| compound | system | method | remark | free-surface segregation energy from an interstitial site in bulk CoSi (negative if bound) (solute on the graphene fracture surface) [eV] |
|---|---|---|---|---|
| interstitial N at the coincidence interface of B20 CoSi(001) with two sheets of graphene | one solute atom per 0.77 nm², matched at 4:15 surface cells, rotated by 15°, graphene strained by 0.8% and -3% | r²SCAN+rVV10 | not checked against measurements; an idealized interface, with no sites tried inside the graphene; r2SCAN probably overstates its magnetism; may not be fully relaxed; the host has moments that may be an artifact; the interface was relaxed in a higher electronic state | 1.59 |